Simulation summary

Calculations on Ag₃As₁₁ (Cm, No. 8) (ε_biax = +2% in the (001) plane) with HSE06 hybrid DFT yield a lattice constant a of 14.49 Å, a lattice constant b of 8.325 Å, a lattice constant c of 7.012 Å, a density of 5.249 g/cm³, a mean distance to the nearest neighbour of 2.479 Å and a shortest distance from Ag to its first shell of neighbours of 2.618 Å.
In experiments on InP (F-43m), the density is 4.8 g/cm³ (given as specific gravity). With r2SCAN meta-GGA, we obtain for InP (P6₃/mmc, No. 194) a lattice constant a of 3.850 Å, a lattice constant c of 6.563 Å, a density of 5.747 g/cm³, a mean distance to the nearest neighbour of 2.763 Å and a mean distance from In to its 6 nearest neighbours of 2.763 Å.
With r2SCAN meta-GGA, we obtain for NbLi₃O₄ (I4/mmm, No. 139) (pressure: 3 GPa) a lattice constant a of 4.088 Å, a lattice constant c of 8.301 Å, a density of 4.255 g/cm³, a mean distance to the nearest neighbour of 1.995 Å, a shortest distance from Nb to its first shell of neighbours of 1.908 Å and a longest distance from Nb to its first shell of neighbours of 2.044 Å.
In experiments on CO2 (solid, Pa-3) at ambient pressure, the density is 1557 kg/m³ (198 K). With HSE06+D3, we obtain for CO₂ (P4₂/mnm, No. 136) (pressure: 4 GPa) a lattice constant a of 3.975 Å, a lattice constant c of 4.489 Å, a density of 2.061 g/cm³, a mean distance to the nearest neighbour of 1.160 Å, a shortest distance from O to its first shell of neighbours of 1.160 Å and a longest distance from O to its first shell of neighbours of 1.160 Å.
With r2SCAN meta-GGA, we obtain for In₂Te₅ (I4/m, No. 87) (ε_biax = -1.5% in the (001) plane) a lattice constant a of 8.130 Å, a lattice constant c of 7.456 Å, a density of 5.846 g/cm³, a mean distance to the nearest neighbour of 2.862 Å, a shortest distance from In to its first shell of neighbours of 2.833 Å and a longest distance from In to its first shell of neighbours of 2.833 Å.
With r2SCAN meta-GGA, we obtain for VTiGe (I4/mmm, No. 139) a lattice constant a of 3.594 Å, a lattice constant c of 13.91 Å, a density of 6.338 g/cm³, a mean distance to the nearest neighbour of 2.581 Å, a shortest distance from Ge to its first shell of neighbours of 2.602 Å and a longest distance from Ge to its first shell of neighbours of 2.633 Å.
When ZnS (P63mc) is measured, a = 3.821, c = 18.73 Å (6H) and the density is 4.099 g/cm³ (6H). Calculations on 6H-ZnS with r2SCAN meta-GGA yield a lattice constant a of 3.809 Å, a lattice constant c of 18.69 Å, a density of 4.134 g/cm³ and a mean distance to the nearest neighbour of 2.333 Å.
Calculations on HfSc3Co2 (Fmm2) with r2SCAN meta-GGA yield a lattice constant a of 5.612 Å, a lattice constant b of 8.523 Å, a lattice constant c of 9.175 Å, a density of 6.526 g/cm³ and a mean distance to the nearest neighbour of 2.651 Å.